DFT results

| Formula | Symmetry | Functional | Result |
|---|---|---|---|
| rhombohedral CrWF6 | #148 | r2SCAN+U | Cr 3d orbital occupancy per atom 3.8; centroid of the occupied Cr 3d PDOS (E_VBM = 0) -3.48 eV; W 5d orbital occupancy per atom 3.7; centroid of the occupied W 5d PDOS (E_VBM = 0) -2.38 eV; F 2p orbital occupancy per atom 5.6; centroid of the occupied F 2p PDOS (E_VBM = 0) -5.37 eV |
| orthorhombic Y2AgSi | #38 | r2SCAN meta-GGA | Y 4d partial density of states at the Fermi level per eV per Y atom 0.74; Ag 4d partial density of states at the Fermi level per eV per Ag atom 0.058; Si 3p partial density of states at the Fermi level per eV per Si atom 0.12 |
| hexagonal ordered Mg0.5Zn1.5Cu | #194 | r2SCAN meta-GGA | imaginary part of the interband dielectric function at 3 eV 10; imaginary part of the interband dielectric function at 5 eV 3.6 |
| monoclinic CuMnRuO6 | #15 | r2SCAN+U | average volume per atom 10.2 Å³ per atom |